Computed values

PBEsol on HSE06 geometries gives the Zr_Si–O_i complex in alpha-quartz silica (charge +1, spin 1/2, about C1 symmetry, nucleus: Si with 4 O at 1.59 to 1.71 Å, 2.52 Å from the atom with the most spin) a net spin on the atom (in its Voronoi cell) of 0.006 electrons.
DD-PBE0 on HSE06 geometries gives interstitial F next to interstitial O in zinc-blende SiGe (F-43m) (an ordered alloy, charge 0, spin 1/2, about Cs symmetry, nucleus: Si with 4 Ge at 2.39 to 2.43 Å and 1 F at 2.70 Å, 6.13 Å from the atom with the most spin, mean of 2 alike) (remark: this charge is never the stable one; sensitive to the k-mesh) a net spin on the atom (in its Voronoi cell) of 0.021 electrons.
DD-PBE0 on HSE06 geometries gives the Te_P–H_i complex in zinc-blende gallium phosphide (charge +1, spin 1/2, about Cs symmetry, nucleus: Ga with 4 P at 2.36 to 2.62 Å, with the most spin) (remark: this charge is never the stable one) a net spin on the atom (in its Voronoi cell) of 0.240 electrons.
r2SCAN on HSE06 geometries gives Rh on Si's site in 3C-SiC (F-43m) (3C polytype, charge -1, spin 1, about Cs symmetry, nucleus: Rh with 4 C at 2.02 Å, part of the defect and with the most spin) (remark: the ground state is unsure) a net spin on the atom (in its Voronoi cell) of 0.457 electrons.